First-principles data

When an N atom (in C6H16NSi; bonded to 2 C and Si) of reacted SiH3(NiPr2) (split into C6H16FNSi (with F from the slab, with no bond to the surface) and H (on Si)) on F-terminated Si(100)-(2×1) (one F per dimer atom) (coverage 0.85 per nm²) is calculated with r2SCAN+rVV10 (remark: other products may be lower), the bond length N-C is 1.48 Å, the bond length N-Si is 1.70 Å and the height above the adsorbate-free surface's top heavy atom is 2.5 Å.